First-principles data

Formula	Symmetry	Case	Functional	Remark	Electrical resistivity in the T → 0 limit [μΩ-cm]	Ratio of residual resistivity ρ0 to defect content [μΩ cm per % of sites]
Ir	Fm-3m	randomly placed Ag atoms on Ir sites, 2.9 per 100 lattice sites, atoms at rest, averaged over directions	LDA + Kubo-Greenwood on PBEsol geometries	-	9.1	3.2
NiAl	Pm-3m	randomly distributed Re_Ni substitutional defects, mean over directions with stationary atoms, defect-to-lattice-site ratio 11.8:100, or 24% of the nickel positions	LDA + Kubo-Greenwood on PBEsol geometries	-	83.1	7.0
CoSi2	Fm-3m	randomly distributed Sb_Si substitutional defects, mean over directions with stationary atoms, defect-to-lattice-site ratio 2.9:100, or 4% of the silicon positions	LDA + Kubo-Greenwood on PBEsol geometries	the extrapolation to zero broadening is over 20% unsure	3.5	1.2
Ru	P6_3/mmc	randomly distributed Mg_Ru substitutional defects, 12.0 defects per 100 lattice sites, static lattice, directionally averaged	PBEsol + Kubo-Greenwood	-	65.4	5.5
Rh	Fm-3m	randomly distributed Ti_Rh substitutional defects, 2.9 defects per 100 lattice sites, static lattice, directionally averaged	LDA + Kubo-Greenwood on PBEsol geometries	-	7.9	2.7